Simulation summary

Q: What does GGA-PBEsol give for a (101̄7)-oriented Ni₂CoAc surface (space group No. 166)?
A: The electron work function is 3.38 eV.

Task: estimate the r²SCAN result for Fe₄DySi₂ (space group No. 58).
Answer: G-modulus 77 GPa and E-modulus 194 GPa

Task: estimate the r2SCAN+rVV10 result for SnMgO (space group No. 123) (spin-paired calculation).
Answer: E_form -1.95 eV atom⁻¹

Q: What does r²SCAN give for V₆MgS₁₂ (space group No. 11) (remark: the magnetic order is undecided)?
A: The total magnetic moment per atom is 0.42 μB/atom.

Task: estimate the r2SCAN+rVV10 result for Cu₂PdLa (space group No. 63).
Answer: mean atomic volume 19.0 Å³/atom

Q: What does r2SCAN+rVV10 give for HfSbSiSe6 (space group P21/c) (no spin)?
A: The mean atomic volume is 26.2 Å³/atom.

Q: What does r2SCAN+rVV10 give for RuNi₃Sb₃ (space group No. 11)?
A: The density is 9.23 g/cm^3, the decomposition energy (negative if stable) is 44 meV per atom, the cohesive energy is 4.45 eV atom⁻¹ and the density of states at the Fermi level is 0.50 per eV per atom.

Task: estimate the r2SCAN+rVV10 result for CuFe2GeC2O4F12 (space group C2/c).
Answer: mean atomic volume 12.8 Å³/atom